Calculated properties

Pt2Si in I4/mmm, cleavage on the (101) plane, cut between atomic planes 1.64 Å apart, with Pt outermost on both sides / RPBE on rescaled r2SCAN geometries (remark: not checked against measurements) / relaxed work of separation (both faces together, in the 1×1 cell): 2.11 J/m² / rigid work of separation (both faces together, unrelaxed): 2.49 J/m² / peak traction (in rigid separation, estimated at r2SCAN's peak opening): 20.6 GPa